Calculated properties

compound; symmetry; case; functional; remark; surface energy γ [J/m²]
Ag2MgGeS4; Pc, monoclinic; (230)-oriented surface; DFT (r2SCAN); perhaps lowered by a distortion; 0.41
ordered Sn0.125Ge0.875B3; Cm, monoclinic; (130)-oriented surface; DFT (r2SCAN); may be polar; 2.06
KMo4O6; P4/mbm; (110) surface; DFT (r2SCAN); -; 0.72
NaMgScTeSe2; R-3m, rhombohedral; (0001)-oriented surface; DFT (r2SCAN); -; 0.48
GeO2; Pmn2_1, orthorhombic; (010)-oriented surface; DFT (r2SCAN); -; 0.90
Zn2SnON2; I-4m2; (100) surface; DFT (r2SCAN); -; 1.63
Ba3CaMg5Bi6; P31m, trigonal; (10-10)-oriented surface; DFT (r2SCAN); -; 0.54
WMoSe2S2; P-6m2, hexagonal; (11-28)-oriented surface; r2SCAN+rVV10; -; 1.48
LiNiPO4; Pnma, orthorhombic; (010)-oriented surface, another cut of the same face; r2SCAN+U; may be polar; 1.29
Li3BO; R-3m; (0001) surface; DFT (r2SCAN); -; 0.18
PbTi3O7; P21/m; (001) surface, another cut; DFT (r2SCAN); -; 1.04
NiCuAl2; Fm-3m, cubic; (331)-oriented surface, NM calculation; DFT (r2SCAN); -; 1.65
YGe3; Cmcm, orthorhombic; (111)-oriented surface; r2SCAN+rVV10; -; 1.18
HfGeSe3; Pnma, orthorhombic; (103)-oriented surface; r2SCAN+rVV10; -; 0.21
Ge7Se; P2/m, monoclinic; (001)-oriented surface; DFT (r2SCAN); -; 0.48
Ag2Zn2ThSiO4(AsO4)2; I4_1/acd, tetragonal; (101)-oriented surface; DFT (r2SCAN); perhaps lowered by a distortion; 1.01